Compound; System; Method; Remark; ¹⁷O quadrupole coupling constant (C_Q) [MHz]
amorphous InGaZnO4 generated with a cooling rate of 3 K/ps; "O atom (bonded to 1 In and 2 Ga; 3.15 Å from the defect) at interstitial H (charge +1; as a hydroxyl; nearest metals Zn at 2.4 Å, In at 2.6 Å, In at 2.7 Å, In at 2.8 Å and In at 2.8 Å)"; LAK on r²SCAN geometries; "such values missed their lab check; a learned potential made the glass"; 4.11